{"formula": "Li2W(PO4)2", "sg": "P21/c", "xc": "r2SCAN+U", "mean Bader charge (Li) [e]": 0.91, "mean Bader charge (W) [e]": 2.62, "mean Bader charge (P) [e]": 3.89, "mean Bader charge (O) [e]": -1.53}
{"formula": "ScMgGaSn", "sg": "Pmmm", "xc": "r²SCAN", "reflectance (450 nm) [%]": 58, "reflectance (550 nm) [%]": 64, "reflectance (633 nm) [%]": 64, "reflectance (650 nm) [%]": 65}
{"formula": "HfZrMoRh", "sg": "P4mm", "xc": "r²SCAN", "states at Fermi level with spin-orbit coupling [per eV per atom]": 0.80}
{"formula": "CsSr2Br5", "sg": "Immm", "xc": "HSE", "calculated band gap [eV]": 5.15}
{"formula": "Hf2MnIr", "sg": "P4/mmm", "xc": "r²SCAN", "states at the Fermi level per eV per atom of its element (Hf 5d)": 0.15, "states at the Fermi level per eV per atom of its element (Mn 3d)": 0.24, "states at the Fermi level per eV per atom of its element (Ir 5d)": 0.29}
{"formula": "K4La3PuS8", "sg": "R-3m", "xc": "r2SCAN+rVV10 shifted to the HSE06 gap", "refractive index at 589 nm (across c)": 2.19, "refractive index at 589 nm (along c)": 2.03}
{"formula": "CsRbSrI4", "sg": "I4mm", "xc": "r2SCAN+rVV10", "formation energy [eV/atom]": -1.78}
{"formula": "Li5Sr2Ag5", "sg": "Pmmm", "xc": "r²SCAN", "daylight through a 10 nm film [%]": 50, "width of hyperbolic range [eV]": 0.00, "mean interband ε2 from 800 to 2500 nm": 35}
{"formula": "Sc2AgIn5", "sg": "Pbam", "xc": "r²SCAN", "states at the Fermi level [per eV per atom]": 0.36}
{"formula": "Ti2Ta2Zn", "sg": "Fmmm", "xc": "r²SCAN", "reflectance (450 nm) [%]": 49, "reflectance (550 nm) [%]": 49, "reflectance (633 nm) [%]": 51, "reflectance (650 nm) [%]": 53}
{"formula": "Y2Rh5Zn5", "sg": "Pmmm", "xc": "r²SCAN", "reflectance (450 nm) [%]": 55, "reflectance (550 nm) [%]": 61, "reflectance (633 nm) [%]": 64, "reflectance (650 nm) [%]": 65}
{"formula": "matlockite (PbClF)", "xc": "r²SCAN", "hole mass (in the ab plane) [m_e]": 0.83, "hole mass (along c) [m_e]": 9.7}